Calculations on a defect pair of Re incorporated on the W sublattice and N incorporated on the Se sublattice in 2H-WSe2 (2H, expt. lattice constants, q = 0, Cs defect symmetry) with PBEsol yield a mean distance from N to 2 W neighbours (for the defect's N) of 2.012 Å.